DFT results

crystal; space group; case; functional; remark; result
a-InGaZnO (In:Ga:Zn = 2:1:3); -; O atom (bonded to 1 Ga and 3 Zn at 1.86 to 2.14 Å), no defects, quench #1; r²SCAN; "such values missed their lab check; a learned potential made the glass"; "NQCC C_Q for ¹⁷O -3.37 MHz; quadrupolar asymmetry parameter ηQ 0.75"
the gas-phase reaction InH2(NiPr2) → InH + HNiPr2; -; -; transition-state theory on PBE0-D3(BJ); not checked against measurements; "log10 of the high-pressure-limit unimolecular rate constant k∞ in s⁻¹ at 200 °C -7.2; log10 of the high-pressure-limit unimolecular rate constant k∞ in s⁻¹ at 300 °C -3.6; log10 of the high-pressure-limit unimolecular rate constant k∞ in s⁻¹ at 400 °C -1.1"
titanium monosilicide (TiSi); Pnma, no. 62; (011) facet, outer planes as cut: Ti2/Ti2/Si2/Si2 at depths of 0.0/0.7/1.5/2.1 Å, axes: 6.5 × 3.6 × 5.0 Å; optB88-vdW//rev-vdW-DF2; not checked against measurements; WF 3.94 eV
gas-phase dissociation Mo(NMe2)4 → Mo(NMe2)3 + NMe2; -; -; PBE0-D3(BJ)//ωB97X-D3(BJ); not checked against measurements; BDE at 0 K 2.77 eV
(Sc, Ta) co-doped monoclinic ZrO₂ (P21/c) with 12.5% Sc and 12.5% Ta on the cation sites; -; stress-free, Zr₂₄Sc₄Ta₄O₆₄ SQS supercell, one configuration; r2SCAN+rVV10; not checked against measurements; energy relative to the polar o-phase (Pca2_1) -36.3 meV per formula unit
two adjacent Se vacancies across the layer in suspended single-layer 1T-PtSe₂; -; -; dielectric-dependent range-separated hybrid r2SCAN; -; "charge state with the lowest formation energy at midgap EF 0.00 e; highest accessible stable charge state q 1 e; q_min (stable charge states) -1 e"
vacancy-compensated Yb-doped Pca2₁ ZrO₂, Yb on 12.5% of cation sites and vacancies on 3.12% of O sites; -; stress-free, Zr₂₈Yb₄O₆₂ SQS supercell, one configuration; r2SCAN+rVV10; -; "ECN(Yb) 6.7; average length of bonds to Yb 2.250 Å; ECN(Zr) 6.5; average length of bonds to Zr 2.139 Å; ECN(O) 3.4; average length of bonds to O 2.149 Å"
zinc blende Si₀.₅Ge₀.₅; -; Sb dopant on a Si site paired with the H interstitial, ordered compound, not a random alloy, M_tot(q = +2) = 0 μB, M_tot(q = +1) = 1 μB, q = +1 in a local, not global, energy minimum; DD-r2SCAN + one-dimensional multiphonon theory with HSE06 coupling; "one charge is never the lowest (negative U); the pair isn't bound at some charges; other routes probably dominate; such values missed their lab check badly, and real capture can be far faster"; hole capture cross-section σp at 300 K via direct multiphonon emission, defect charge q = +1 before capture 2.9e-23 cm²
MoCl₅* → MoCl₄* + Cl* on Mo(110) precovered with 6.2 O/nm²; -; supercell area of 1.12 nm²; rev-vdW-DF2; "this method missed its lab check on clean surfaces' barriers; the layer rearranges into a higher form than its reference, and a lower one may exist; it may split as it lands; the saddle has no imaginary mode on a rigid slab"; activation energy from the adsorbed reactant 0.05 eV
indium gallium zinc oxide (InGaZnO₄); P2/m, no. 10; Ga monovacancy paired with the H interstitial, ordered-cation model, N↑ − N↓ equivalent to 1 μB at q = +1 and 0 μB at q = 0; HISS; "one charge is never the lowest (negative U); such values missed their lab check"; "Franck–Condon relaxation energy in charge state +1 after a vertical transition from charge state 0 1.54 eV; Huang–Rhys factor in charge state +1, starting from the geometry of charge state 0 41; effective vibrational energy ħΩ of the charge +1 state along the +1/0 configuration coordinate 35 meV; Franck–Condon relaxation energy in charge state 0 after a vertical transition from charge state +1 1.67 eV; Huang–Rhys factor in charge state 0, starting from the geometry of charge state +1 43; effective vibrational energy ħΩ of the charge 0 state along the +1/0 configuration coordinate 36 meV"
adsorbed atomic Mo on the Al-terminated surface of (100)-oriented C2/m Al₈Mo₃; -; cut: ideal, termination: lowest energy, cell angle β: 101°; GGA-PBEsol; "not checked against measurements; its lowest form is Mo on Al's site plus Al adatom; uses lower magnetic states in which it wasn't relaxed"; E_form^eff (T = 300 °C, vs. bulk crystal at exact stoichiometry) 1.24 eV
Sr-doped monoclinic Hf₀.₅Zr₀.₅O₂ (P21/c) with Sr on 9.38% of cation sites and charge-compensating vacancies on 4.69% of O sites; -; stress-free, Zr₁₅Hf₁₄Sr₃O₆₁ SQS supercell, one configuration; GGA-PBEsol; not checked against measurements; tr(ε∞)/3 4.95
a-InGaZnO (In:Ga:Zn = 10:1:1); -; "In atom (bonded to 5 O; to 4 O without the defect; 3.53 Å from the defect) at interstitial H (charge -1; as H on metal; nearest metals In at 1.8 Å, In at 1.8 Å, In at 3.2 Å, In at 3.3 Å and In at 3.5 Å)"; r²SCAN; "not checked against measurements; a learned potential made the glass; usually not the lowest form at this charge; includes a lasting rearrangement of the glass; without the cell's charged background, about 0.2 eV higher per unit of positive charge; with the core hole its sign may differ"; "initial-state In 1s binding energy relative to the average for indium in the defect-free film -0.07 eV; initial-state In 1s core-level binding energy shift relative to the same atom in the defect-free structure -0.70 eV"
zinc blende AlN doped with 66.7% Ga on the cation sites; -; stress-free, Ga₃₂Al₁₆N₄₈ SQS supercell, one configuration; r²SCAN; not checked against measurements; total energy relative to the wurtzite structure 20.3 meV per formula unit
Y–Ti co-doped polar o-phase ZrO₂ (Pca2_1) with Y on 12.5% and Ti on 6.25% of cation sites, compensated by vacancies on 3.12% of O sites; -; 0 GPa, Zr₂₆Y₄Ti₂O₆₂ quasirandom supercell, single configuration, single domain, 1-axis on the long axis, 3-axis on the polarization vector as defined from cubic fluorite; r²SCAN; "not checked against measurements; the polar phase is strongly distorted"; "piezoelectric stress coefficient e33 -0.50 C m⁻²; piezoelectric stress coefficient e31 -0.63 C m⁻²; piezoelectric stress coefficient e32 -0.63 C m⁻²; piezoelectric stress coefficient e15 -0.01 C m⁻²; piezoelectric stress coefficient e24 0.83 C m⁻²"
aniline adsorbed on Si(100)-(2×1), with one H on each dimer atom; -; coverage 0.85 per nm², intact; CCSD(T)-corrected RPA+rSE//r2SCAN+rVV10; "not checked against measurements; the cluster correction is less sure than usual"; adsorption energy (negative if bound) -0.37 eV